Computed values

## LuPt₅ in Cmmm
r2SCAN results
average volume per atom: 16.2 Å3/atom

## SrNi₂Ge in P6₃/mmc
r2SCAN, from the optical spectrum results
Drude plasma frequency: 5.33 eV

## barium tetrafluoroborate in C2/m
r2SCAN+rVV10 results
bulk modulus: 48 GPa

## chalcopyrite AgAlSe2 in I-42d
r2SCAN results
elastic shear modulus: 18 GPa
elastic modulus: 48 GPa